Relaxed structures from a DFT study of the step MoF6 → MoF5* + F* on bare Ir(111)

They can include metastable forms, forms that only their symmetry keeps from distorting, and reference structures, such as a clean host or a free molecule. Many lattices were held, and may come from another functional. Learned potentials proposed many of the starting structures, and made any amorphous part.

A slab (6 F, 64 Ir and 1 Mo atoms), relaxed in r2SCAN+rVV10 with the first 32 atoms held:
71
Lattice="10.8437 0 0 -5.4218 9.3909 0 0 0 20" pbc="T T F"
Ir 0 1.565 4.75
Ir 2.711 1.565 4.75
Ir 5.422 1.565 4.75
Ir 8.133 1.565 4.75
Ir -1.356 3.913 4.75
Ir 1.356 3.913 4.75
Ir 4.066 3.913 4.75
Ir 6.777 3.913 4.75
Ir -2.711 6.261 4.75
Ir 0 6.261 4.75
Ir 2.711 6.261 4.75
Ir 5.422 6.261 4.75
Ir -4.066 8.608 4.75
Ir -1.356 8.608 4.75
Ir 1.356 8.608 4.75
Ir 4.066 8.608 4.75
Ir 1.356 0.783 6.964
Ir 4.066 0.783 6.964
Ir 6.777 0.783 6.964
Ir 9.488 0.783 6.964
Ir 0 3.13 6.964
Ir 2.711 3.13 6.964
Ir 5.422 3.13 6.964
Ir 8.133 3.13 6.964
Ir -1.356 5.478 6.964
Ir 1.356 5.478 6.964
Ir 4.066 5.478 6.964
Ir 6.777 5.478 6.964
Ir -2.711 7.826 6.964
Ir 0 7.826 6.964
Ir 2.711 7.826 6.964
Ir 5.422 7.826 6.964
Ir 0.005 0.002 9.145
Ir 2.713 4.694 9.149
Ir 5.426 4.689 9.144
Ir -4.053 7.043 9.141
Ir 2.709 9.384 9.145
Ir 2.726 0.001 9.21
Ir 1.371 2.344 9.189
Ir 4.057 2.333 9.182
Ir 6.778 2.344 9.15
Ir -1.343 2.37 9.182
Ir -2.695 4.69 9.161
Ir 0.008 4.703 9.162
Ir -1.347 7.034 9.16
Ir 1.346 7.032 9.158
Ir 4.062 7.041 9.152
Ir -0.01 9.375 9.181
Ir -0.017 1.545 11.334
Ir 5.457 1.573 11.332
Ir 8.134 1.559 11.336
Ir 1.384 3.922 11.33
Ir 4.081 3.931 11.332
Ir 6.761 3.905 11.335
Ir -2.768 6.266 11.323
Ir 2.73 6.261 11.341
Ir 5.423 6.256 11.332
Ir -4.104 8.592 11.328
Ir 1.39 8.616 11.332
Ir 4.067 8.607 11.335
Ir 2.718 1.57 11.394
Ir -1.353 3.91 11.373
Ir -1.336 8.592 11.378
Ir 0.015 6.259 11.546
F 2.689 1.553 13.341
F -1.221 4.343 13.441
F -1.222 8.187 13.43
Mo -0.368 6.259 13.841
F 0.82 5.054 14.557
F 0.803 7.473 14.575
F -2.015 6.27 14.659

A slab (6 F, 64 Ir and 1 Mo atoms), relaxed in rev-vdW-DF2 with the first 32 atoms held:
71
Lattice="10.8437 0 0 -5.4218 9.3909 0 0 0 20" pbc="T T F"
Ir 0 1.565 4.75
Ir 2.711 1.565 4.75
Ir 5.422 1.565 4.75
Ir 8.133 1.565 4.75
Ir -1.356 3.913 4.75
Ir 1.356 3.913 4.75
Ir 4.066 3.913 4.75
Ir 6.777 3.913 4.75
Ir -2.711 6.261 4.75
Ir 0 6.261 4.75
Ir 2.711 6.261 4.75
Ir 5.422 6.261 4.75
Ir -4.066 8.608 4.75
Ir -1.356 8.608 4.75
Ir 1.356 8.608 4.75
Ir 4.066 8.608 4.75
Ir 1.356 0.783 6.964
Ir 4.066 0.783 6.964
Ir 6.777 0.783 6.964
Ir 9.488 0.783 6.964
Ir 0 3.13 6.964
Ir 2.711 3.13 6.964
Ir 5.422 3.13 6.964
Ir 8.133 3.13 6.964
Ir -1.356 5.478 6.964
Ir 1.356 5.478 6.964
Ir 4.066 5.478 6.964
Ir 6.777 5.478 6.964
Ir -2.711 7.826 6.964
Ir 0 7.826 6.964
Ir 2.711 7.826 6.964
Ir 5.422 7.826 6.964
Ir 0.004 0.002 9.16
Ir 2.724 0.002 9.224
Ir 1.37 2.344 9.203
Ir 4.056 2.335 9.198
Ir 6.777 2.345 9.165
Ir -1.345 2.369 9.196
Ir -2.697 4.69 9.175
Ir 0.006 4.704 9.178
Ir 2.713 4.695 9.163
Ir 5.425 4.69 9.16
Ir -4.056 7.043 9.156
Ir -1.347 7.034 9.175
Ir 1.345 7.033 9.174
Ir 4.061 7.041 9.168
Ir -0.01 9.377 9.195
Ir 2.709 9.385 9.16
Ir -2.762 6.265 11.35
Ir -0.017 1.547 11.362
Ir 2.715 1.571 11.43
Ir 5.454 1.573 11.36
Ir 8.132 1.56 11.365
Ir -1.356 3.912 11.399
Ir 1.379 3.923 11.356
Ir 4.078 3.93 11.361
Ir 6.762 3.907 11.363
Ir 2.726 6.261 11.369
Ir 5.421 6.257 11.362
Ir -4.103 8.593 11.357
Ir -1.339 8.593 11.405
Ir 1.385 8.616 11.359
Ir 4.066 8.608 11.365
Ir 0.011 6.26 11.577
F 2.693 1.56 13.389
F -1.238 4.354 13.49
F -1.239 8.18 13.477
Mo -0.362 6.261 13.899
F 0.841 5.047 14.603
F 0.826 7.488 14.613
F -1.979 6.274 14.8

A slab (6 F, 64 Ir and 1 Mo atoms), relaxed in PBEsol with the first 32 atoms held:
71
Lattice="10.8437 0 0 -5.4218 9.3909 0 0 0 20" pbc="T T F"
Ir 0 1.565 4.75
Ir 2.711 1.565 4.75
Ir 5.422 1.565 4.75
Ir 8.133 1.565 4.75
Ir -1.356 3.913 4.75
Ir 1.356 3.913 4.75
Ir 4.066 3.913 4.75
Ir 6.777 3.913 4.75
Ir -2.711 6.261 4.75
Ir 0 6.261 4.75
Ir 2.711 6.261 4.75
Ir 5.422 6.261 4.75
Ir -4.066 8.608 4.75
Ir -1.356 8.608 4.75
Ir 1.356 8.608 4.75
Ir 4.066 8.608 4.75
Ir 1.356 0.783 6.964
Ir 4.066 0.783 6.964
Ir 6.777 0.783 6.964
Ir 9.488 0.783 6.964
Ir 0 3.13 6.964
Ir 2.711 3.13 6.964
Ir 5.422 3.13 6.964
Ir 8.133 3.13 6.964
Ir -1.356 5.478 6.964
Ir 1.356 5.478 6.964
Ir 4.066 5.478 6.964
Ir 6.777 5.478 6.964
Ir -2.711 7.826 6.964
Ir 0 7.826 6.964
Ir 2.711 7.826 6.964
Ir 5.422 7.826 6.964
Ir 0.004 0.002 9.131
Ir 6.778 2.345 9.136
Ir -2.696 4.69 9.147
Ir 0.006 4.702 9.149
Ir 2.713 4.694 9.136
Ir 5.425 4.69 9.131
Ir -4.055 7.043 9.128
Ir -1.347 7.035 9.149
Ir 1.346 7.033 9.145
Ir 4.061 7.041 9.138
Ir 2.708 9.384 9.132
Ir 2.726 0.003 9.196
Ir 1.372 2.343 9.175
Ir 4.055 2.333 9.17
Ir -1.344 2.372 9.167
Ir -0.012 9.376 9.167
Ir -0.018 1.545 11.307
Ir 5.457 1.573 11.305
Ir 8.133 1.559 11.308
Ir -1.356 3.91 11.348
Ir 1.382 3.923 11.303
Ir 4.08 3.932 11.305
Ir 6.76 3.906 11.307
Ir -2.766 6.265 11.3
Ir 2.728 6.261 11.314
Ir 5.423 6.257 11.304
Ir -4.106 8.592 11.302
Ir 1.389 8.617 11.305
Ir 4.066 8.608 11.308
Ir 2.716 1.571 11.373
Ir -1.337 8.592 11.353
Ir 0.013 6.26 11.501
F 2.691 1.556 13.312
F -1.239 4.355 13.41
F -1.247 8.173 13.398
Mo -0.39 6.259 13.811
F 0.786 5.059 14.547
F 0.77 7.473 14.555
F -2.009 6.27 14.681
